First-principles data

The etch step (*GeH)(*Si)2Si(OH) + H2O(g) → (*Si)2Si(OH)2 + *GeH2 (H2O breaking the Si-Ge dimer bond) on Si0.5Ge0.5(100), OH-terminated Si and H-terminated Ge in each dimer, on alternate sides of the row (at a site where one Si atom starts bonded to O at 1.66, Si at 2.35, Si at 2.37, Ge at 2.47 Å, 1.22 nm² cell) was studied in transition-state theory on rev-vdW-DF2//r²SCAN+rVV10 (remark: r2SCAN+rVV10 missed its lab check on barriers; one random arrangement of the alloy), where its log10 of the rate per empty site in s⁻¹ for gas-phase reactant at 1 Torr crossing the barrier at 25 °C equals -9.9, its log10 of the rate per empty site in s⁻¹ for gas-phase reactant at 1 Torr crossing the barrier at 250 °C equals -4.7, its log10 of the rate per empty site in s⁻¹ for gas-phase reactant at 1 Torr crossing the barrier at 600 °C equals -1.8, its log10 k (k in s⁻¹) at 25 °C, starting from the adsorbed state equals -8.8, its log10 k (k in s⁻¹) at 250 °C, starting from the adsorbed state equals 0.2 and its log10 k (k in s⁻¹) at 600 °C, starting from the adsorbed state equals 4.9.

The complex formed by a H interstitial defect and a native O interstitial in cubic Y2O3 in No. 206 (charge 0, spin 1/2, about C1 symmetry, nucleus: Y with 7 O at 2.25 to 2.36 Å, 2.25 Å from the atom with the most spin) was studied in PBEsol on HSE06 geometries (remark: this charge is never the stable one), where its site spin magnetisation (Voronoi-cell integration) equals -0.005 electrons.

Within DFT-HSE06, an O vacancy near the interface of amorphous SiO2 on β-Ga2O3(-201) (3.0 Å into the β-Ga2O3 from interface 2, at a site bonded to 4 Ga) (remark: one site in one model; one charge is only metastable; this method missed its lab check) is found to have a Fermi-level position of the 0/-1 charge-state crossover above the β-Ga2O3 VBM of 4.39 eV, a transition level below conduction band of β-Ga2O3 (0/-1) of -0.20 eV, a (0/-1) charge transition level above the VBM of amorphous SiO2 of 4.77 eV and a CTL (0/-1) depth below the a-SiO2 CBM of 2.70 eV.

Hf0.5Zr0.5O2 in the tetragonal P42/nmc phase with 3.12% lanthanum and 3.12% phosphorus substitution on the cation sublattice (stress-free, one quasi-random Hf15Zr15LaPO64 cell) was studied in DFT (LDA) (remark: not checked against measurements), where its average high-frequency dielectric constant ε∞ equals 5.30.

Within rev-vdW-DF2, the reaction MoF5* → MoF4* + F* on Si-terminated Mo3Si(110) precovered with 17.7 Mo per nm² (1.35 nm² cell) (remark: this method missed its lab check on clean surfaces' barriers; an adsorbed state may be short-lived; it may split as it lands; further bonds break past the saddle) is found to have an energy barrier for the surface reaction from the adsorbed initial state of 0.00 eV.

a bilayer of HfSSe (Se-Hf-S from the bottom) on HfSe2 sliding from AbC AbC to AbC BcA stacking (sites lettered from the bottom, anions in capitals, strained to a common lattice) was studied in optB86b-vdW (remark: not checked against measurements), where its unit cell length a equals 3.698 Å, its change in the electrostatic potential step (top vacuum minus bottom vacuum) equals -2.6 mV and its half the magnitude of the change in 2D out-of-plane polarization on switching equals 0.012 pC/m.

Within r²SCAN with semicore states, an O atom (bonded to 1 In and 2 Ga at 1.83 to 2.16 Å) (the lower in coupling of 2 such) in a-InGaO (In:Ga = 1:1) (defect-free, quenched sample 6) (remark: such values missed their lab check; a learned potential made the glass) is found to have a nuclear quadrupole coupling constant C_Q of ¹⁷O of 5.21 MHz.

Within PBE0-D3(BJ)/SMD//B3LYP-D4, the aqueous oxidation of the Si-H bond of Si(SiH3)F2-H (a cluster model of silicon) by ClO⁻ (3 further explicit waters, etchant at 1 mol/L, multistep oxidation) (remark: this method missed its lab check) is found to have a Gibbs energy change ΔG for forming the prereaction complex from the separated reactants at 25 °C of 31.7 kJ mol⁻¹, a free energy of the adduct intermediate relative to the isolated reactants at 25 °C of -13.3 kJ mol⁻¹, a ΔG of TS2 relative to the separated reactants (H–O formation, Si–H and O–Cl cleavage, 25 °C) of 23.7 kJ mol⁻¹ and a relative free energy of the product complex (PC) at 25 °C, with the sum of the isolated reactants set to zero of -412.2 kJ mol⁻¹.

Within r²SCAN molecular dynamics, one impact of a neutral 25 eV Ar atom on β-Si3N4(0001) carrying 6.0 NH2 and 6.0 NH per nm² and 2.7 nm⁻² of added HCl (incident along the normal, aimed at a point 0.1 Å from the highest Si atom, on a line that passes 1.66 Å from H 4.3 Å above the top and 1.73 Å from N 3.3 Å above the top, slab at 0 K, depths below the host's highest atom, negative above it) (remark: the total energy wasn't well conserved; one trajectory, not a mean) is found to have an E_kin of the slab at 37.7 fs of 2.22 eV, an E_kin of the slab at 44.3 fs of 1.76 eV, an E_kin of the slab at 54.4 fs of 5.69 eV, an E_kin of the slab at 71.3 fs of 10.62 eV, an E_kin of the slab at 137.3 fs of 9.01 eV and an E_kin of the slab at 242 fs of 6.81 eV.

An O atom (bonded to 3 Ga; 2.56 Å from the defect) at interstitial H (charge -1; as H on metal; nearest metals Ga at 1.7 Å, Zn at 1.7 Å, Ga at 3.0 Å, Ga at 3.1 Å and Ga at 3.2 Å) in amorphous Ga-Zn oxide (Ga:Zn = 5:1) was studied in HSE06 on r²SCAN geometries (remark: such values missed their lab check; a learned potential made the glass; usually not the lowest form at this charge; includes a lasting rearrangement of the glass), where its nuclear quadrupole coupling constant C_Q of ¹⁷O equals 5.19 MHz.

Within rev-vdW-DF2, an ordered monolayer of the amine C10H6F17N (R-NH2 → RNH2*, R = 1H,1H,2H,2H-perfluorodecyl) on bare TiN(100) (remark: this kind of calculation missed its lab check) is found to have a coverage Γ of lowest E per molecule (tested at 2.8, 3.2 and 3.74) of 3.20 molecules/nm².

Within r²SCAN ΔSCF on r²SCAN+rVV10 geometries, a C atom (bonded to 2 H, N and C; C-N 1.46 Å, C-C 1.53 Å; one of 3 alike) of intact adsorbed Hf(NEtMe)4 on (2×2)-O_hcp/Ru(0001) at θ_O = 0.25 (coverage 0.57 per nm²) (remark: its lab check passed, but had no case like this; the hole is probably overscreened in this small cell; a charge-transfer final state, so the main line may lie higher) is found to have a C 1s BE (vs. EF, one-point calibration to experiment) of 286.10 eV.